Computed values

At the an independent-particle absorption spectrum (r2SCAN+rVV10, shifted to HSE06's gap) level, NaNb₂O₄Br₃ (space group Cmm2) (gap: HSE06, wavelength: 589, thickness: 500) shows a calculated energy of the absorption threshold above the fundamental gap of 0.97 eV, a spread of the absorption onset energy E_onset between polarisations of 0.11 eV, an α at λ = 589 nm of 0.07 per μm, a theoretical maximum solar cell efficiency for a film 500 nm thick of 8.6 %, a refractive index at 589 nm of 2.20 and a birefringence at a wavelength of 589 nm of 0.446.